cubic CdO2 [Pa-3], -1.2% biaxial strain in the (110) plane
functional: DFT (PBEsol)
energy relative to the unstrained cell: 1.762 meV/atom
mean in-plane stress, positive in tension: -1.892 GPa

TiNH [F-43m, #216], +3% shear strain between [001] and [110]
functional: PET-OMat-S (machine-learned potential)
energy relative to the unstrained cell: 2.389 meV/atom
shear stress: 3.018 GPa